Computed values

* reaction CoCp2(g) + CH3CH(CH3)OH(g) → Co(s) + 2 CpH(g) + CH3C(CH3)O(g): ωB97M(2) with measured sublimation enthalpies (remark: the same calculation in ωB97M-V missed its lab check) Δ$_{r}$H(298 K) 1.56 eV
* reaction RhF$_{6}$(g) + 3/2 SiH$_{4}$(g) → Rh(s) + 3/2 SiF$_{4}$(g) + 3 H$_{2}$(g): CCSD(T) with measured sublimation enthalpies Δ$_{r}$H(298 K) -18.96 eV